Fe4Pt2Pd (I4mm) was studied in DFT-r2SCAN, where its D(E) averaged from about 0.4 eV below to about 0.4 eV above EF equals 0.673 states/eV per atom, its electron spin polarization in an energy window around EF equals -33.04 % and its maximum spin magnetic moment on a single atom equals 3.050 Bohr magnetons.